Computed values

MgGeSn2O6 (space group R3) / B3LYP / calculated E_g (direct) 3.629 eV